Computed values

crystal & symmetry & case & method & remark & result \\
\hline
Y$_2$ZnAl & Fm$\bar{3}$m, #225 & - & DFT (LDA) & - & near-Fermi-level density of states (DOS, window half-width ≈ 0.2 eV) 0.657 states/eV per atom; average v$_F$ 3.531 10⁵ m/s \\
Hf3BN2 & Immm & -2.25% biaxial strain in the (001) plane, other dimensions held & HSE03 & - & near-Fermi-level density of states (DOS, window half-width ≈ 0.2 eV) 0.192 states/eV per atom; energy relative to the unstrained structure 24.98 meV atom⁻¹; average in-plane stress (tensile positive) -15.14 GPa \\
cubic sodium antimonide & Fm$\bar{3}$m, #225 & -1% strain applied along the [001] axis & DFT-r2SCAN & - & energy relative to the unstrained structure -0.007 meV atom⁻¹; uniaxial stress σ (positive in tension) -0.051 GPa \\
Ti2SSe3 & P-3m1 & - & DFT (LDA) & doubtful: it includes the strain energy of another functional's geometry & ΔE$_f$ -1.2 eV per atom \\